Calculated properties

According to WC, Li<sub>4</sub>IClBr<sub>2</sub> (I-4, tetragonal) has a mean atomic volume of 25.5 Å³/atom.

According to r2SCAN, Y<sub>5</sub>InN<sub>6</sub> (P2/m, monoclinic) (biaxial ε<sub>∥</sub> = +0.8%, (010) plane) has a mean atomic volume of 14.5 Å³/atom.

According to PBEsol, LaAu<sub>3</sub>Ge (Cm, monoclinic) has a mean atomic volume of 20.9 Å³/atom.

According to PET-OMAD-S (machine-learned potential), InGa<sub>5</sub>As<sub>6</sub> (P31m, trigonal) has a mean atomic volume of 23.6 Å³/atom.

According to r2SCAN, Sc<sub>3</sub>InBN<sub>5</sub> (Imm2, orthorhombic) has a mean atomic volume of 11.4 Å³/atom.

According to PET-MAD-S 1.6 (machine-learned potential), AgTeF<sub>6</sub> (Fm-3m, cubic) (biaxial ε<sub>∥</sub> = +2.4%, (111) plane) has a mean atomic volume of 20.2 Å³/atom.

According to PBEsol, ordered Ta<sub>0.25</sub>Nb<sub>0.75</sub>Mo (Pmmm, orthorhombic) (+0.8% [010] uniaxial strain) has a mean atomic volume of 16.3 Å³/atom.

According to r2SCAN, LaMoO<sub>4</sub> (C2/c, monoclinic) has a mean atomic volume of 13.8 Å³/atom.

At the BEEF-vdW level, Ag5Ge (C2/m) shows a mean atomic volume of 18.6 Å³/atom.

According to r2SCAN+D3(BJ)-ATM, ScPdCuGe<sub>2</sub> (I-4m2, tetragonal) (biaxial ε<sub>∥</sub> = -3.6%, (001) plane) has a mean atomic volume of 15.6 Å³/atom.

At the PBEsol level, Ag<sub>2</sub>Zn<sub>2</sub>AlInSe<sub>6</sub> (P1, triclinic) shows a mean atomic volume of 24.5 Å³/atom.

According to PBEsol+U, ordered Cd<sub>0.25</sub>Zn<sub>0.75</sub>S (R3m, rhombohedral) (at 6 GPa) has a mean atomic volume of 19.3 Å³/atom.

At the PET-OMat-S (machine-learned potential) level, Hf<sub>3</sub>Pb (Pm-3m, cubic) shows a mean atomic volume of 22.4 Å³/atom.

At the LDA level, K<sub>2</sub>AgF<sub>5</sub> (P4/mmm, tetragonal) shows a mean atomic volume of 16.2 Å³/atom.

At the LDA level, La<sub>2</sub>CoSn (R3m, rhombohedral) (biaxial ε<sub>∥</sub> = -1.6%, (11-20) plane) shows a mean atomic volume of 23.9 Å³/atom.

According to BEEF-vdW, GeBi<sub>2</sub>SeTe<sub>3</sub> (R3m, rhombohedral) has a mean atomic volume of 33.6 Å³/atom.